Calculations on the (110) surface of orthorhombic tridymite (SiO2) in C2221 (4.4 Å film) with DFT (LDA) yield an ionization potential (IP) of 8.66 eV. In experiments on SiO2 (amorphous), the ionisation energy is 9.4 eV.
With HSE06@PBE, we obtain for a 2D sheet of InGa₂Se₃ in Cm, monoclinic (2-layer slab) (remark: doubtful) an ionization potential (IP) of 5.81 eV.